Simulation summary

compound & case & theory & remark & result \\
\hline
In(NMe2)3 adsorbed on hydroxylated α-Al2O3(0001), with 15.3 bridging OH per nm² & coverage 0.73 per nm², intact & r2SCAN+rVV10 & - & surface preparation energy (distortion to the adsorption geometry) 0.68 eV; deformation energy of the adsorbate 0.73 eV; interaction energy between the deformed adsorbate and the deformed surface -3.73 eV; adsorption energy contribution from nonlocal vdW correlation -0.80 eV \\
SiH(NMe2)3 adsorbed on hydroxylated monoclinic HfO2(-111), with 2.3 terminal OH, 2.3 bridging OH and 2.3 H2O per nm² & coverage 0.76 per nm², intact & r2SCAN+rVV10 & - & surface preparation energy (distortion to the adsorption geometry) 0.21 eV; deformation energy of the adsorbate 0.20 eV; interaction energy between the deformed adsorbate and the deformed surface -1.39 eV; adsorption energy contribution from nonlocal vdW correlation -0.61 eV \\
Zr(NEtMe)4 adsorbed on bare α-quartz SiO2(0001), closed by siloxane bridges & coverage 0.70 per nm², intact & r2SCAN+rVV10 & - & surface preparation energy (distortion to the adsorption geometry) 0.00 eV; deformation energy of the adsorbate 0.03 eV; interaction energy between the deformed adsorbate and the deformed surface -0.77 eV; adsorption energy contribution from nonlocal vdW correlation -0.63 eV \\
CF$_{3}$I(ads) on clean Cu(111) & coverage 1.14 per nm², intact & r2SCAN+rVV10 & - & surface preparation energy (distortion to the adsorption geometry) 0.03 eV; deformation energy of the adsorbate 0.14 eV; interaction energy between the deformed adsorbate and the deformed surface -0.88 eV; adsorption energy contribution from nonlocal vdW correlation -0.36 eV; ZPE change on adsorption -0.01 eV; highest normal-mode wavenumber of the adsorbate in the harmonic approximation 1173 1/cm \\
Me3Al on the unpassivated ZrN(100) surface & coverage 0.73 per nm², intact & r2SCAN+rVV10 & - & surface preparation energy (distortion to the adsorption geometry) 0.16 eV; deformation energy of the adsorbate 0.87 eV; interaction energy between the deformed adsorbate and the deformed surface -3.64 eV; adsorption energy contribution from nonlocal vdW correlation -0.49 eV \\
N$_{2}$H$_{4}$(ads) on clean W(110) & coverage 0.88 per nm², intact & r2SCAN+rVV10 & - & surface preparation energy (distortion to the adsorption geometry) 0.15 eV; deformation energy of the adsorbate 0.32 eV; interaction energy between the deformed adsorbate and the deformed surface -2.51 eV; adsorption energy contribution from nonlocal vdW correlation -0.32 eV; ZPE change on adsorption 0.08 eV; highest normal-mode wavenumber of the adsorbate in the harmonic approximation 3468 1/cm \\
W(CO)6 adsorbed on β-Si3N4(0001) with 6.0 F and 6.0 NH per nm² & coverage 0.67 per nm², intact & r2SCAN+rVV10 & - & surface preparation energy (distortion to the adsorption geometry) 0.00 eV; deformation energy of the adsorbate 0.00 eV; interaction energy between the deformed adsorbate and the deformed surface -0.55 eV; adsorption energy contribution from nonlocal vdW correlation -0.34 eV \\
GaMe3 adsorbed on Ge(100)-(2×1), with one Cl on each dimer atom & coverage 0.78 per nm², intact & r2SCAN+rVV10 & at best metastable, as a reacted form is lower in r2SCAN+rVV10 & surface preparation energy (distortion to the adsorption geometry) 0.01 eV; deformation energy of the adsorbate 0.01 eV; interaction energy between the deformed adsorbate and the deformed surface -0.39 eV; adsorption energy contribution from nonlocal vdW correlation -0.24 eV \\
thiophene adsorbed on bare TiN(100) & coverage 0.86 per nm², intact & r2SCAN+rVV10 & - & surface preparation energy (distortion to the adsorption geometry) 1.04 eV; deformation energy of the adsorbate 2.20 eV; interaction energy between the deformed adsorbate and the deformed surface -4.53 eV; adsorption energy contribution from nonlocal vdW correlation -0.51 eV \\
tBuNH2 adsorbed on Ru(0001), with a full layer of H in fcc hollows & coverage 0.99 per nm², intact & r2SCAN+rVV10 & - & surface preparation energy (distortion to the adsorption geometry) 0.17 eV; deformation energy of the adsorbate 0.04 eV; interaction energy between the deformed adsorbate and the deformed surface -0.80 eV; adsorption energy contribution from nonlocal vdW correlation -0.43 eV \\
Ru(EtCp)2 adsorbed on bare Ta(110) & coverage 0.81 per nm², intact & r2SCAN+rVV10 & partly dissociated, with a bond stretched by over 18%; at best metastable, as a reacted form is lower in r2SCAN+rVV10 & surface preparation energy (distortion to the adsorption geometry) 0.44 eV; deformation energy of the adsorbate 6.92 eV; interaction energy between the deformed adsorbate and the deformed surface -10.75 eV; adsorption energy contribution from nonlocal vdW correlation -1.26 eV \\
GeH$_{4}$ over Mo(110) half covered by a (2×1) O adlayer in threefold hollows & coverage 0.89 per nm², intact & r2SCAN+rVV10 & at best metastable, as a reacted form is lower in r2SCAN+rVV10 & surface preparation energy (distortion to the adsorption geometry) 0.08 eV; deformation energy of the adsorbate 0.13 eV; interaction energy between the deformed adsorbate and the deformed surface -0.69 eV; adsorption energy contribution from nonlocal vdW correlation -0.25 eV; ZPE change on adsorption 0.02 eV; highest normal-mode wavenumber of the adsorbate in the harmonic approximation 2207 1/cm \\